Task: estimate the PBEsol result for Pb$_4$CdSnS$_6$ [P$\bar{3}$m1, No. 164].
Answer: volume 24.3 Å³/atom

Task: estimate the r2SCAN result for Lu3AgO6 [P2/m].
Answer: volume 12.9 Å³/atom